Compound; Case; Theory; Remark; log10 of the equilibrium fractional coverage by the intact molecule at 400 °C, ignoring reactions
amorphous SiO2 with 4.1 OH per nm²; "MoCl5 adsorbed on a full inhibitor layer of 2,2,6,6-tetramethyl-3,5-heptanedione (enol) (bound by Hthd + OH* → C11H19O2* + H2O; 1.4 per nm²), less one molecule per cell,, 1.45 nm² cell, gas at 10 Pa"; transition-state theory on rev-vdW-DF2//r²SCAN+rVV10; "not checked against measurements; one patch of a glass that a learned potential made; the slab has a lower form; with estimated vibrations"; -5.8